Q: What does DFT (PBE) give for HgCo2O3 (Cm)?
A: The ⟨d⟩ from the Co site to its 4 NNs is 1.919 Å.

Q: What does DFT (PBE) give for ordered Mg$_{0.5}$Cd$_{0.5}$Co$_{2}$O$_{3}$ (Cm) (remark: not the ground state)?
A: The ⟨d⟩ from the Co site to its 4 NNs is 1.979 Å.